Simulation summary

Task: estimate the HSE06 result for CdCu2Ge3S8 in C2.
Answer: calculated bandgap 1.6 eV

Task: estimate the r²SCANh result for Mo6AuLa3O24 in P1.
Answer: calculated bandgap 2.9 eV

Task: estimate the r2SCAN result for In6Mg6Li6Te17Se in P1.
Answer: calculated bandgap 2.0 eV

Task: estimate the LDA result for Pt3Ca7 in P6_3mc.
Answer: calculated bandgap 0.0 eV